First-principles data

Crystal, Space group, System, Functional, Result
ScAlO3, #160, under uniaxial strain of +2% in the [11-20] direction, HSE06, calculated lowest direct bandgap 6.202 eV
CoNiGeSi, P21, +0.8% biaxial strain in the (001) plane, PBE, mean density of states in a window of roughly ±0.2 eV centred on EF 0.488 states/eV per atom; energy difference ΔE with respect to the unstrained lattice 1.099 meV atom⁻¹; mean biaxial stress (tension positive) 1.747 GPa
ordered In0.4Al0.6As, #5, "+2% biaxial strain in (001), no Poisson relaxation", PBE, calculated electronic band gap 0.50 eV
Mn2FeNi9, #65, "(001) biaxial strain, ε = +1%", PBEsol, magnetization M 1.23 μB/atom